DFT results

When MgZr3Nb6 (space group P4/mmm) is calculated with r2SCAN meta-GGA, the elastic shear modulus is 14 GPa and the modulus of elasticity in tension is 40 GPa.

We ran r2SCAN+U on orthorhombic MgMn2PdO6 (magnesium manganese palladium oxide) (space group Cmmm) and found that its maximum atomic magnetic moment μ_max is 2.79 μB, its net magnetization is 0.69 T, its spin polarization ratio at the Fermi energy (absolute value) is 58 % and its lowest energy among non-FM spin configurations, referenced to FM is 8.5 meV per magnetic atom.

We ran HSE06 hybrid DFT on monoclinic Hf2TiO6 (hafnium titanium oxide) (space group P21/c) and found that its formation enthalpy is -3.5 eV/atom.

We ran r2SCAN meta-GGA on ScBC (space group P63/mmc) and found that its theoretical density is 4.20 g/cm^3, its ΔE vs. competing phases is 45 meV/atom, its cohesive energy is 6.60 eV/atom and its DOS at EF is 0.12 per eV per atom.

We ran DFT (PBE) on rhombohedral Br3RhTe6 (space group R-3) and found that its theoretical density is 5.35 g/cm^3, its ΔE vs. competing phases is 33 meV/atom and its cohesive energy is 2.73 eV/atom.

When tetragonal intermetallic SmPdGa3 (space group I4mm) is calculated with DFT (PBE) (remark: 4f moments left out), the net magnetic moment μ is 0.0 μB per atom.

When tetragonal Eu2OsH6 (europium osmium hydride) (space group I4/mmm) is calculated with r2SCAN meta-GGA, the V/N is 13 Å3/atom.

When tetragonal MgAu2O4 (magnesium gold oxide) (space group I41/a) is calculated with r2SCAN+rVV10, the formation enthalpy is -0.8 eV/atom.